According to r²SCAN, diffusive transport of oxygen along the Σ3[1-10](112) symmetric tilt GB in niobium (bcc) (remark: this method missed its lab check) has a substitutional oxygen energy relative to the most stable oxygen state there of 2.12 eV and an energy of O in the interstitial position above its ground-state configuration there of 0.00 eV.

At the r²SCAN level, O diffusion in the Ru bulk (remark: this method missed its lab check) shows a substitutional oxygen energy relative to the most stable oxygen state there of 0.29 eV and an energy of O in the interstitial position above its ground-state configuration there of 0.00 eV.

According to r²SCAN, O diffusion along the Σ5 (001) twist GB in fcc Ir (remark: this method missed its lab check) has a substitutional oxygen energy relative to the most stable oxygen state there of 0.00 eV and an energy of O in the interstitial position above its ground-state configuration there of 0.02 eV.